Calculated properties

DFT-r2SCAN run on MoV3W2 (#65) finished: lightness (L*) = 80, a* = 0.00, CIE b* = 2, CIE 1976 a,b chroma = 3
DFT-r2SCAN run on AuGa2LaRh (#129) finished: lightness (L*) = 80, a* = -4, CIE b* = 4, CIE 1976 a,b chroma = 6
DFT-r2SCAN run on B2CoV (#62) finished: lightness (L*) = 78, a* = 1, CIE b* = 4, CIE 1976 a,b chroma = 4
DFT-r2SCAN run on Ca2Ag4Ga3Al (P-4m2) finished: lightness (L*) = 90, a* = -4, CIE b* = 10, CIE 1976 a,b chroma = 11
DFT-r2SCAN run on Ca6Pd2Si (#189) finished: lightness (L*) = 74, a* = 6, CIE b* = 5, CIE 1976 a,b chroma = 8
DFT-r2SCAN run on Hf2IrAu3 (P4mm) finished: lightness (L*) = 74, a* = 1, CIE b* = -2, CIE 1976 a,b chroma = 2
DFT-r2SCAN run on FeNi3 (C2/m) finished: lightness (L*) = 84, a* = 0.00, CIE b* = 1, CIE 1976 a,b chroma = 1
DFT-r2SCAN run on Al3CrTi4 (#123) finished: lightness (L*) = 78, a* = 1, CIE b* = 0.00, CIE 1976 a,b chroma = 1
DFT-r2SCAN run on AsC2Hf4Sb (#187) finished: lightness (L*) = 76, a* = 2, CIE b* = 9, CIE 1976 a,b chroma = 10
DFT-r2SCAN run on Zr3PtCu2Al3 (P-62m) finished: lightness (L*) = 77, a* = 2, CIE b* = 1, CIE 1976 a,b chroma = 2
DFT-r2SCAN run on NiP2Ti6 (#189) finished: lightness (L*) = 78, a* = 2, CIE b* = 5, CIE 1976 a,b chroma = 5
DFT-r2SCAN run on Ga5Zn7 (#12) finished: lightness (L*) = 94, a* = -1, CIE b* = -2, CIE 1976 a,b chroma = 2
DFT-r2SCAN run on Cd2CsF6 (#162) finished: lightness (L*) = 50, a* = 11, CIE b* = 78, CIE 1976 a,b chroma = 79
DFT-r2SCAN run on CaScGe2 (Amm2) finished: lightness (L*) = 70, a* = -1, CIE b* = -5, CIE 1976 a,b chroma = 6
DFT-r2SCAN run on In3Mg3Rh2Zn (#189) finished: lightness (L*) = 81, a* = 6, CIE b* = 3, CIE 1976 a,b chroma = 7
DFT-r2SCAN run on Mg3PdRh2Sn3 (#189) finished: lightness (L*) = 74, a* = 5, CIE b* = 5, CIE 1976 a,b chroma = 7